Calculated properties

Formula, Space group, Theory, Energy of formation [eV per atom]
AuAlBr5, C2/c, r2SCAN+rVV10, -0.72
Sr₂CaMg₉, "R-3m, no. 166", r²SCAN, -0.06
La₂Pt, "C2/m, no. 12", r²SCAN, -0.88
TiCu₅In₂, "P4/mmm, no. 123", r²SCAN, -0.04
C20H14MnO10, P-1, r2SCAN+rVV10, -0.50
MgPdIn₃, "P2₁/c, no. 14", r²SCAN, -0.33
C₁₈H₁₂MnNO₇, "P-1, no. 2", r2SCAN+rVV10, -0.31
Pd3Ag, Cmmm, r²SCAN, -0.03
Pd4Bi3, I4/mmm, r²SCAN, -0.20
YbPd₅Ga₂, "I4/mmm, no. 139", r²SCAN, -0.73
Y₃SeS₂, "P-3m1, no. 164", r²SCAN, -2.18
Ni₉S₈, "C222, no. 21", r²SCAN, -0.45
Ba₄Sr₄Ca₃, "C2/m, no. 12", r²SCAN, 0.00
Sr₂NiAsO₆, "Fm-3m, no. 225", r2SCAN+U, -2.12
SbH4PO4F6, C2/c, r2SCAN+rVV10, -2.01
CaNb(PO₄)₂, "C2/m, no. 12", r²SCAN, -2.76